Simulation summary

NaCl-type LaSb (-1% isotropic strain within the (001) plane) was studied in vdW-DF2 (remark: doubtful), where its electronic density of states near the Fermi level (within about 0.2 eV) equals 0.101 states/eV per atom.

AuPb2Sn2 (Ccc2, No. 37) was studied in PBEsol+D3(BJ), where its electronic density of states near the Fermi level (within about 0.2 eV) equals 0.516 states/eV per atom.

Within DFT (PBEsol), TeSe (P4/mmm) (-2.25% uniaxial strain along [110], other dimensions held) is found to have an electronic density of states near the Fermi level (within about 0.2 eV) of 0.518 states/eV per atom and a ⟨vF⟩ of 14.44 10⁵ m/s.

Within DFT (PBEsol), fluorite-type PtSn2 (-0.8% isotropic strain within the (001) plane) is found to have an electronic density of states near the Fermi level (within about 0.2 eV) of 0.341 states/eV per atom, a ⟨vF⟩ of 8.893 10⁵ m/s, an E_strained − E_unstrained of 1.054 meV per atom and an average in-plane stress (tensile positive) of -1.026 GPa.

Within PBE+D3(BJ), MoReS2Te2 (P3m1) (-1.6% uniaxial strain along [0001]) is found to have an electronic density of states near the Fermi level (within about 0.2 eV) of 0.429 states/eV per atom, an E_strained − E_unstrained of 1.249 meV per atom and a uniaxial tensile stress (negative in compression) of -1.226 GPa.

Within DFT (PBE), RuO2 (P42/mnm) is found to have an electronic density of states near the Fermi level (within about 0.2 eV) of 0.596 states/eV per atom.

ordered Sn0.5Ge0.5 (R-3m, No. 166) was studied in DFT-LDA, where its electronic density of states near the Fermi level (within about 0.2 eV) equals 0.171 states/eV per atom.

NbBGe2 (R3m, No. 160) was studied in SCAN, where its electronic density of states near the Fermi level (within about 0.2 eV) equals 0.300 states/eV per atom and its ⟨vF⟩ equals 7.174 10⁵ m/s.

ZnFeO2 (P4/mmm, No. 123) was studied in DFT-LDA, where its electronic density of states near the Fermi level (within about 0.2 eV) equals 0.520 states/eV per atom, its ⟨vF⟩ equals 3.673 10⁵ m/s, its spin polarization ratio near the Fermi energy equals -58.68 % and its largest local magnetic moment (spin contribution) equals 2.447 μ_B.

HfZrTiN3 (Imm2) (-1.6% biaxial strain in the (001) plane) was studied in DFT-LDA, where its electronic density of states near the Fermi level (within about 0.2 eV) equals 0.379 states/eV per atom.

SbZn3 (Pm-3m, No. 221) was studied in DFT (PBEsol), where its electronic density of states near the Fermi level (within about 0.2 eV) equals 0.333 states/eV per atom, its ⟨vF⟩ equals 12.08 10⁵ m/s, its c11 equals 65.73 GPa, its c12 equals 76.30 GPa and its c44 equals -3.34 GPa.

Within RPBE, Hf3Co3Ge2Si (P-6, No. 174) is found to have an electronic density of states near the Fermi level (within about 0.2 eV) of 0.604 states/eV per atom, a spin polarization ratio near the Fermi energy of 12.36 % and a largest local magnetic moment (spin contribution) of 0.471 μ_B.

Within TPSS, PtCuAl4 (P4/mmm, No. 123) (under 2.5 GPa pressure) is found to have an electronic density of states near the Fermi level (within about 0.2 eV) of 0.352 states/eV per atom.

D023 ZrAl3 was studied in r2SCAN meta-GGA, where its electronic density of states near the Fermi level (within about 0.2 eV) equals 0.249 states/eV per atom.

NaCl-type CrTe was studied in r2SCAN meta-GGA, where its electronic density of states near the Fermi level (within about 0.2 eV) equals 0.369 states/eV per atom, its ⟨vF⟩ equals 7.644 10⁵ m/s, its spin polarization ratio near the Fermi energy equals 100 %, its Hill shear modulus equals 34.07 GPa, its isotropic Young's modulus in the Voigt–Reuss–Hill (VRH) scheme equals 87.01 GPa and its c11 equals 139.7 GPa.

A sheet of ZrSnSe4 was studied in AM05, where its electronic density of states near the Fermi level (within about 0.2 eV) equals 0.216 states/eV per atom.